According to r2SCAN, Rh2SiSb (P21/m) has an elastic constant (C44) of 81.4 GPa, an elastic constant (C55) of 99.7 GPa, an elastic constant (C66) of 86.1 GPa, an elastic constant (C15) of -17.0 GPa, an elastic constant (C25) of -13.2 GPa and an elastic constant (C35) of 19.5 GPa.

According to r²SCAN+U, Cu$_2$Mn$_3$Ti(PO$_4$)$_6$ (#1) has an elastic constant (C45) of 12.9 GPa, an elastic constant (C46) of -0.4 GPa and an elastic constant (C56) of -4.0 GPa.

At the r2SCAN level, Rh2ZnSn4 (R-3m) shows an elastic constant (C11) of 126 GPa, an elastic constant (C12) of 73.0 GPa, an elastic constant (C13) of 62.5 GPa, an elastic constant (C33) of 179 GPa, an elastic constant (C44) of 31.9 GPa and an elastic constant (C14) of -6.6 GPa.

According to r2SCAN, Hf3IrAl3Ge2 (P-62m) has an elastic constant (C11) of 184 GPa, an elastic constant (C12) of 109 GPa, an elastic constant (C13) of 110 GPa, an elastic constant (C33) of 247 GPa and an elastic constant (C44) of 83.2 GPa.

At the r2SCAN level, YMgPt$_2$Ga$_4$ (#38) shows an elastic constant (C44) of 35.1 GPa, an elastic constant (C55) of 57.6 GPa and an elastic constant (C66) of 75.6 GPa.

According to r²SCAN+rVV10, KScIn$_2$Cl$_6$ (#148) has an elastic constant (C15) of 0.7 GPa.

According to r2SCAN, BaMgIn$_2$Ga (#119) has an elastic constant (C11) of 64.6 GPa, an elastic constant (C12) of 28.0 GPa, an elastic constant (C13) of 27.0 GPa, an elastic constant (C33) of 70.2 GPa, an elastic constant (C44) of 27.4 GPa and an elastic constant (C66) of 27.3 GPa.

According to r2SCAN, V$_6$CrNi (#65) has an elastic constant (C44) of 101 GPa, an elastic constant (C55) of 44.7 GPa and an elastic constant (C66) of 36.8 GPa.

At the r²SCAN+rVV10 level, C$_{20}$H$_{26}$N$_4$ (#2) shows an elastic constant (C44) of 7.0 GPa, an elastic constant (C55) of 10.5 GPa, an elastic constant (C66) of 5.0 GPa, an elastic constant (C14) of -1.6 GPa, an elastic constant (C15) of -4.7 GPa and an elastic constant (C16) of 4.1 GPa.

According to r2SCAN, PtP$_2$O$_6$ (#53) has an elastic constant (C44) of 15.4 GPa, an elastic constant (C55) of 9.0 GPa and an elastic constant (C66) of 25.4 GPa.

At the r²SCAN+rVV10 level, InGaGeF$_6$ (#156) shows an elastic constant (C11) of 75.4 GPa, an elastic constant (C12) of 33.5 GPa, an elastic constant (C13) of 10.8 GPa, an elastic constant (C33) of 9.2 GPa, an elastic constant (C44) of 12.5 GPa and an elastic constant (C14) of -3.8 GPa.

According to r2SCAN, monoclinic Sr$_2$CaWO$_6$ has an elastic constant (C46) of -6.6 GPa.

At the r²SCAN+U level, MnAuO$_3$ (#11) shows an elastic constant (C46) of 7.6 GPa.

At the r2SCAN level, CuSiP$_2$ (#122) shows an elastic constant (C11) of 108 GPa, an elastic constant (C12) of 108 GPa, an elastic constant (C13) of 86.4 GPa, an elastic constant (C33) of 140 GPa, an elastic constant (C44) of 28.4 GPa and an elastic constant (C66) of 57.3 GPa.

According to r2SCAN, NbCoRuAl (#216) has an elastic constant (C11) of 308 GPa, an elastic constant (C12) of 168 GPa and an elastic constant (C44) of 123 GPa.

At the r²SCAN+rVV10 level, AuSbS$_2$ (#2) shows an elastic constant (C11) of 44.7 GPa, an elastic constant (C12) of 46.0 GPa, an elastic constant (C13) of 17.0 GPa, an elastic constant (C22) of 81.2 GPa, an elastic constant (C23) of 20.5 GPa and an elastic constant (C33) of 35.0 GPa.

At the r2SCAN level, Zr$_3$FeSi$_3$ (#12) shows an elastic constant (C46) of 0.8 GPa.

According to r2SCAN, Fe$_4$Rh$_2$Pd$_3$ (#164) has an elastic constant (C11) of 298 GPa, an elastic constant (C12) of 165 GPa, an elastic constant (C13) of 113 GPa, an elastic constant (C33) of 331 GPa, an elastic constant (C44) of 35.9 GPa and an elastic constant (C14) of -44.9 GPa.

According to r2SCAN, HfTi2In (P4/mmm) has an elastic constant (C11) of 148 GPa, an elastic constant (C12) of 78.4 GPa, an elastic constant (C13) of 80.9 GPa, an elastic constant (C33) of 143 GPa, an elastic constant (C44) of 81.2 GPa and an elastic constant (C66) of 90.4 GPa.

According to r2SCAN, CuScSnSe$_3$ (#11) has an elastic constant (C44) of 10.7 GPa, an elastic constant (C55) of 31.1 GPa, an elastic constant (C66) of 26.5 GPa, an elastic constant (C15) of -5.1 GPa, an elastic constant (C25) of -1.9 GPa and an elastic constant (C35) of -3.9 GPa.

According to r2SCAN, HfTi$_4$Rh (#12) has an elastic constant (C46) of 6.4 GPa.

At the r2SCAN level, VNi12Sn3 (P4/mmm) shows an elastic constant (C11) of 291 GPa, an elastic constant (C12) of 149 GPa, an elastic constant (C13) of 153 GPa, an elastic constant (C33) of 284 GPa, an elastic constant (C44) of 113 GPa and an elastic constant (C66) of 115 GPa.

According to r²SCAN+rVV10, TeOF$_2$ (#4) has an elastic constant (C44) of 30.4 GPa, an elastic constant (C55) of 11.7 GPa, an elastic constant (C66) of 44.2 GPa, an elastic constant (C15) of 5.2 GPa, an elastic constant (C25) of -5.2 GPa and an elastic constant (C35) of 6.8 GPa.

At the r²SCAN+rVV10 level, C4H4BrKN2O3 (P21/c) shows an elastic constant (C44) of 5.1 GPa, an elastic constant (C55) of 9.3 GPa, an elastic constant (C66) of 7.4 GPa, an elastic constant (C15) of 8.1 GPa, an elastic constant (C25) of 1.8 GPa and an elastic constant (C35) of 1.3 GPa.

At the r2SCAN level, MgCoSi (#62) shows an elastic constant (C11) of 213 GPa, an elastic constant (C12) of 55.0 GPa, an elastic constant (C13) of 88.0 GPa, an elastic constant (C22) of 250 GPa, an elastic constant (C23) of 101 GPa and an elastic constant (C33) of 206 GPa.

According to r2SCAN, ZrNiBC (#129) has an elastic constant (C11) of 368 GPa, an elastic constant (C12) of 174 GPa, an elastic constant (C13) of 137 GPa, an elastic constant (C33) of 412 GPa, an elastic constant (C44) of 103 GPa and an elastic constant (C66) of 185 GPa.

According to r2SCAN, Ba6SrIr (C2/c) has an elastic constant (C11) of 21.4 GPa, an elastic constant (C12) of 3.7 GPa, an elastic constant (C13) of 3.7 GPa, an elastic constant (C22) of 17.3 GPa, an elastic constant (C23) of 6.2 GPa and an elastic constant (C33) of 18.0 GPa.

According to r²SCAN+rVV10, C$_{12}$H$_{16}$Cs$_2$N$_{12}$O$_{16}$Zn (#12) (remark: elastically unstable) has an elastic constant (C46) of 8.2 GPa.

According to r2SCAN, La$_2$Ag$_2$Sn (#71) has an elastic constant (C11) of 100 GPa, an elastic constant (C12) of 57.4 GPa, an elastic constant (C13) of 55.6 GPa, an elastic constant (C22) of 83.9 GPa, an elastic constant (C23) of 48.4 GPa and an elastic constant (C33) of 81.5 GPa.

At the r2SCAN level, zirconium cobalt (#62) shows an elastic constant (C44) of 58.4 GPa, an elastic constant (C55) of 45.5 GPa and an elastic constant (C66) of 69.7 GPa.

At the r²SCAN+rVV10 level, TaRhS$_4$ (#31) shows an elastic constant (C11) of 191 GPa, an elastic constant (C12) of 45.2 GPa, an elastic constant (C13) of 15.3 GPa, an elastic constant (C22) of 147 GPa, an elastic constant (C23) of 14.0 GPa and an elastic constant (C33) of 40.0 GPa.

According to r2SCAN, half-Heusler DyNiSb has an elastic constant (C11) of 211 GPa, an elastic constant (C12) of 45.8 GPa and an elastic constant (C44) of 53.1 GPa.